Calculated properties

At the DFT (r2SCAN) level, Pa2ZnAs4 (I-42d) shows an E_form of -0.72 eV per atom.

According to DFT (r2SCAN), Ti3Mo (Immm) has an E_form of -0.05 eV per atom.

At the r²SCAN+rVV10 level, Na2SrHgP2 (Pmc21) shows an E_form of -0.69 eV per atom.

According to r²SCAN+D4, (S4)(AsF6)2 (P-1) has an E_form of -1.79 eV per atom.

According to DFT (r2SCAN), Zn2Ni3B (Immm) has an E_form of -0.16 eV per atom.

According to DFT (PBE), Na5KO3 (P21/m) has an E_form of -1.14 eV per atom.

According to DFT (PBE), Ta2Hf3Mg2O13 (C2/m) has an E_form of -3.06 eV per atom.

According to r²SCAN+D4, YCuCl4 (Pc) has an E_form of -1.91 eV per atom.

According to LAK, AlMgKP2 (I-4m2) has an E_form of -0.76 eV per atom.

At the r²SCAN+U level, TiPbO3 (Fd-3m) shows an E_form of -2.35 eV per atom. Experimentally, TiPbO3 (P4mm) has a formation enthalpy of -1195 kJ/mol (298 K).

According to r²SCANh, TaCaLiS4 (I-4) has an E_form of -1.52 eV per atom.

According to DFT (r2SCAN), Al2SiO2N2 (Pm) has an E_form of -2.22 eV per atom.

According to r²SCAN+rVV10, CrCsOF2 (Cmcm) has an E_form of -2.70 eV per atom.

According to DFT (PBE), SrHBr (P4/nmm) has an E_form of -1.40 eV per atom.

At the DFT (r2SCAN) level, NaSiB3 (R-3m) shows an E_form of -0.15 eV per atom.

According to DFT (r2SCAN), TlRb2SbI6 (R3) has an E_form of -0.99 eV per atom.

At the DFT (r2SCAN) level, LiHS (P4/nmm) shows an E_form of -0.84 eV per atom. In experiments on LiHS (phase not stated), the formation enthalpy is -60.1 kcal/mol (298 K).

According to r²SCAN+rVV10, Mg5N2TeBr2 (I4/mmm) has an E_form of -1.12 eV per atom.

According to DFT (PBE), AlCrO4H2 (Pmc21) has an E_form of -1.93 eV per atom.

At the DFT (r2SCAN) level, MgYBC2 (C2/m) (nonmagnetic calculation) shows an E_form of -0.36 eV per atom.

According to DFT (r2SCAN), MgNa6SeS3 (Cmc21) has an E_form of -1.35 eV per atom.

At the DFT (r2SCAN) level, PdRb2Br4 (C2/m) shows an E_form of -1.33 eV per atom.

At the DFT (r2SCAN) level, CrFeCa2O6 (P21/c) shows an E_form of -2.45 eV per atom.

At the r²SCAN+rVV10 level, ZnCu2BaSe3 (P42/mmc) shows an E_form of -0.84 eV per atom.

According to DFT (r2SCAN), Na4GeO4 (P-1) has an E_form of -1.87 eV per atom.

According to r²SCAN+rVV10, CuMnP (Pnma) has an E_form of -0.39 eV per atom.

At the r²SCAN+rVV10 level, K6Si2O7 (P21/c) shows an E_form of -2.40 eV per atom.

According to DFT (r2SCAN), Al4Bi2O9 (Pbam) has an E_form of -2.66 eV per atom.

According to r²SCAN+rVV10, S2Cl2 (Fdd2) has an E_form of -0.24 eV per atom.

At the r²SCANh level, Li4BaS3 (I-42m) shows an E_form of -1.40 eV per atom.

According to hybrid DFT (HSE06), Mn2LiCsAs2 (P4mm) has an E_form of -0.65 eV per atom.

At the r²SCAN+rVV10 level, CdRbSb (P-6m2) shows an E_form of -0.48 eV per atom.